Computed values

MnSr3N3 (space group P63/m) (NSP calculation) was studied in DFT-PBEsol, where its DOS near EF (about ±0.4 eV) equals 0.701 states/eV per atom and its energy relative to the FM-initialized state equals 115.9 meV per Mn atom.
AgMg3Ca4Sr4 (space group P1) (under an applied pressure of 4 GPa) was studied in vdW-DF-C09 (remark: doubtful: the cells may differ in a second way, such as a distortion that only some of them made, so their differences needn't come from the stated change), where its DOS near EF (about ±0.4 eV) equals 0.919 states/eV per atom.
Within DFT-HSE06, Au2Pd10SeS (space group I4/mmm) (under uniaxial strain of +2% in the [001] direction) is found to have a DOS near EF (about ±0.4 eV) of 0.402 states/eV per atom.
Within WC, Ni2Co3RuSi4 (space group C2/m) is found to have a DOS near EF (about ±0.4 eV) of 0.634 states/eV per atom.
Ge5Si10C (space group P3m1) (+2% isotropic strain within the (0001) plane) was studied in DFT-HSE06, where its DOS near EF (about ±0.4 eV) equals 0.029 states/eV per atom.
Ga2CuTe4 (space group Aem2) was studied in r2SCAN+rVV10, where its DOS near EF (about ±0.4 eV) equals 0.429 states/eV per atom and its total-energy difference E − E(ordered I-42m) equals 5.691 meV/atom.
NbW3S2Se4Te2 (space group P3m1) was studied in r2SCAN+D3(BJ), where its DOS near EF (about ±0.4 eV) equals 0.310 states/eV per atom.
In3Al3P2N3Sb (space group Pmm2) (+1% isotropic strain within the (100) plane) was studied in AM05, where its DOS near EF (about ±0.4 eV) equals 0.251 states/eV per atom.
Ga2Fe3Si4 (space group Cmcm) (same cell size and shape as Fe3Al2Si4) was studied in DFT-PBEsol, where its DOS near EF (about ±0.4 eV) equals 0.324 states/eV per atom.
Within DFT-r2SCAN, Ba2MnNbO6 (space group Fm-3m) (spins alternating (111) planes) is found to have a DOS near EF (about ±0.4 eV) of 0.270 states/eV per atom, a largest on-site spin moment of 3.715 Bohr magnetons and an energy relative to the FM-initialized state of 182.8 meV per Mn atom.
Ta2Pt2SSe7 (space group P3m1) was studied in OFR2, where its DOS near EF (about ±0.4 eV) equals 0.337 states/eV per atom.
BiSnIn (space group Pnma) (+1% isotropic strain within the (010) plane) was studied in DFT-r2SCAN, where its DOS near EF (about ±0.4 eV) equals 0.523 states/eV per atom.
Al2NbZr3C2 (space group P3m1) was studied in DFT-r2SCAN, where its DOS near EF (about ±0.4 eV) equals 0.353 states/eV per atom.
Au2PdNi3Ta2 (space group Ibam) (Ibam site ordering, fraction of unlike pairs = 25%) was studied in DFT-r2SCAN, where its DOS near EF (about ±0.4 eV) equals 0.661 states/eV per atom and its total-energy difference E − E(ordered C222) equals -33.11 meV/atom.
Within DFT-PBEsol, TaNiF6 (space group P4/mmm) (P4/mmm site ordering, fraction of unlike pairs = 67%) is found to have a DOS near EF (about ±0.4 eV) of 0.521 states/eV per atom, a degree of spin polarisation around EF of -45.46 %, a largest on-site spin moment of 1.457 Bohr magnetons and a total-energy difference E − E(ordered Fm-3m) of 118.6 meV/atom.
NiLiRb2F6 (space group Fm-3m) (alternating spin-up and spin-down (111) planes) was studied in DFT-r2SCAN, where its DOS near EF (about ±0.4 eV) equals 0.272 states/eV per atom and its largest on-site spin moment equals 0.971 Bohr magnetons.